Simulation summary

TASK run on near-interface V_O, amorphous Al2O3 on 1L MoS2, distance to interface 2 = 2.8 Å, in a-Al2O3, Al coordination number 3 (remark: one site in one model; shallow levels aren't counted; a nearby site is lower; a lower state of another sort isn't counted; a lower structure may be missing) finished: stable charge across the gap of monolayer MoS2 = 2 e
HSE06+D3(BJ) run on an O vacancy near the interface of amorphous SiO2 on monolayer MoS2, 7.5 Å into the amorphous SiO2 from interface 1, at a site bonded to 2 Si (remark: one site in one model; shallow levels aren't counted) finished: stable charge across the gap of monolayer MoS2 = 0.00 e